Simulation summary

Pr2Zr2O7 (Fd-3m); DFT-r2SCAN; Bader volume averaged over Pr sites 17.1 Å^3; Bader volume averaged over Zr sites 10.1 Å^3; Bader volume averaged over O sites 14.5 Å^3